DFT results

Formula, Symmetry, Functional, Energy of mixing from Ga4BNP4 and In4BNP4 in the Cm structure [meV/atom]
In2Ga2BNP4, Cm, PBEsol, 32.54